When a vacancy of C next to a vacancy of Si in 3C-SiC (F-43m) (3C polytype, charge +1, spin 3/2, about C3v symmetry, nucleus: C with 3 Si at 1.84 to 1.85 Å, with the most spin, mean of 3 alike) is calculated with HSE06 (remark: a state with opposed spins is lower; not HSE06's ground state), the principal ¹³C hyperfine coupling constant of smallest magnitude is 14.2 MHz, the ¹³C hyperfine tensor eigenvalue with the second-largest absolute value is 14.5 MHz, the A(¹³C) principal value (largest in magnitude) is 78.5 MHz and the core-polarization contribution to the ¹³C isotropic hyperfine coupling constant is -24.3 MHz.